Simulation summary

marcasite-type RuN₂ was studied in WC, where its density of states N(E) averaged over approximately EF ± 0.2 eV equals 0.400 states/eV per atom. Within DFT (r2SCAN), the (100) surface of Ru2AlP (Cmcm) (7.7 Å film) (remark: doubtful) is found to have a density of states N(E) averaged over approximately EF ± 0.2 eV of 0.393 states/eV per atom. The (110) surface of Ti3Ir (Fm-3m) (8.8 Å film) was studied in rMS-RPBEl, where its density of states N(E) averaged over approximately EF ± 0.2 eV equals 1.529 states/eV per atom. Within r2SCAN+SOC, the (111) face of AuCu3-type UIr₃ (film thickness 6.9 Å) is found to have a density of states N(E) averaged over approximately EF ± 0.2 eV of 1.152 states/eV per atom. Within MGGAC, the (001) surface of VPt5Ni6 (Immm) (5.6 Å film) (remark: doubtful) is found to have a density of states N(E) averaged over approximately EF ± 0.2 eV of 0.893 states/eV per atom, a DOS spin polarization near EF of -54.73 % and a maximum spin magnetic moment on a single atom of 1.173 Bohr magnetons. Within SOGGA, the (010) face of monoclinic V₉W (P2₁/m, monoclinic) (film thickness 4.2 Å) is found to have a density of states N(E) averaged over approximately EF ± 0.2 eV of 1.688 states/eV per atom. The (100) surface of PdPb2 (I4/mcm) (17.2 Å film) was studied in hybrid DFT (HSE06), where its density of states N(E) averaged over approximately EF ± 0.2 eV equals 0.439 states/eV per atom. The (11-20) face of hexagonal BaGa (P6₃/mmc, hexagonal) (film thickness 8.4 Å) was studied in hybrid DFT (HSE06) (remark: doubtful), where its density of states N(E) averaged over approximately EF ± 0.2 eV equals 0.994 states/eV per atom.